First-principles data

hydrogen-terminated silicon (111) with one hydrogen atom on each outermost silicon atom, O atom (in Cl2HMoO2; bonded to Mo, and to 2 Si of the surface) of reacted MoO2Cl2 (split into Cl2MoO (on H and Si) and O (on Si)), surface concentration Γ = 0.87 nm⁻²; HSE06 ΔSCF on r²SCAN+rVV10 geometries (remark: its lab check passed, but had no case like this; other products may be lower); binding energy E_b of the oxygen 1s level with respect to the vacuum level of the surface without adsorbates (calibrated to one measured line): 536.50 eV
am-InGaZnO4 with a surface OH concentration of 6.9 per nm², surface O atom (bonded to H and Zn, and to Si of the adsorbate; donating an H bond to O; 0.8 Å below the adsorbate-free surface's top heavy atom; one of 2 alike) beside intact adsorbed Si2Cl6, surface concentration Γ = 0.86 nm⁻²; PBEsol ΔSCF on r²SCAN+rVV10 geometries (remark: its lab check passed, but had no case like this; one small patch, and a learned potential made the glass; the surface is metastable, as it has a lower form; at best metastable, as a reacted form is lower; a bond of the surface opens); binding energy E_b of the oxygen 1s level with respect to the vacuum level of the surface without adsorbates (calibrated to one measured line): 536.85 eV; O 1s chemical shift referenced to the substrate's own O 1s line: 2.21 eV
α-cristobalite SiO2(101) slab with single (Q3) silanols at a coverage of 4.9 nm⁻², surface O atom (bonded to Si, and to Si of the adsorbate; 0.3 Å below the adsorbate-free surface's top heavy atom) beside the adsorbed product of the step O-H* + SiMe3Cl → O-SiMe3* + HCl, surface concentration Γ = 0.61 nm⁻²; HSE06 ΔSCF on r²SCAN+rVV10 geometries (remark: its lab check passed, but had no case like this; the product may have lower forms); binding energy E_b of the oxygen 1s level with respect to the vacuum level of the surface without adsorbates (calibrated to one measured line): 537.36 eV; O 1s chemical shift referenced to the substrate's own O 1s line: -0.59 eV
hydroxylated monoclinic HfO2(-111), with 2.3 terminal OH and 2.3 bridging OH per nm², surface O atom (bonded to H and Hf, and to Si of the adsorbate; 0.1 Å above the adsorbate-free surface's top heavy atom) beside reacted SiCl2 (split into ClSi (on Hf and O) and Cl (on Hf)), coverage 0.76 per nm²; PBEsol ΔSCF on r²SCAN+rVV10 geometries (remark: its lab check passed, but had no case like this; other products may be lower); binding energy E_b of the oxygen 1s level with respect to the vacuum level of the surface without adsorbates (calibrated to one measured line): 538.05 eV; O 1s chemical shift referenced to the substrate's own O 1s line: 2.70 eV
amorphous Al2O3 with 7.2 OH per nm², O atom (in a molecule with no bond to the surface; bonded to C; accepting an H bond from O) of intact adsorbed CF3COOH, coverage 0.90 per nm²; r²SCAN ΔSCF on r²SCAN+rVV10 geometries (remark: its lab check passed, but had no case like this; one small patch, and a learned potential made the glass; the surface is metastable, as it has a lower form; at best metastable, as a reacted form is lower); binding energy E_b of the oxygen 1s level with respect to the vacuum level of the surface without adsorbates (calibrated to one measured line): 537.76 eV; O 1s chemical shift referenced to the substrate's own O 1s line: 1.73 eV; O 1s CLS in the initial-state approximation, relative to the substrate peak: 1.27 eV; O 1s XPS shift due to final-state effects, measured from the substrate's own peak: 0.46 eV
bare Ru(0001) surface, O atom (bonded to H and C) of intact adsorbed acetic acid, surface concentration Γ = 0.99 nm⁻²; PBEsol ΔSCF on r²SCAN+rVV10 geometries; binding energy of the O 1s photoemission line (zero at the Fermi level, calibrated using one measured line): 533.06 eV
Mo(110), with half a layer of O in threefold hollows (2×1), O atom (in CHO2; bonded to C, and to 2 Mo of the surface) of reacted HCOOH (split into CHO2 (on Mo) and H (on O)), coverage 0.89 per nm²; RPBE ΔSCF on r²SCAN+rVV10 geometries (remark: other products may be lower); binding energy of the O 1s photoemission line (zero at the Fermi level, calibrated using one measured line): 532.05 eV
TaN(100) (cubic, clean, distorted), O atom (in OH; bonded to H, and to Ta of the surface) of reacted acetylacetone (enol) (split into C5H7O (on Ta) and OH (on Ta)), surface concentration Γ = 0.65 nm⁻²; r²SCAN ΔSCF on r²SCAN+rVV10 geometries (remark: its lab check passed, but had no case like this; the thin slab distorts; the surface is metastable, as it has a lower form; the slab is probably too thin, so it may be 0.4 eV off; other products may be lower); binding energy of the O 1s photoemission line (zero at the Fermi level, calibrated using one measured line): 531.20 eV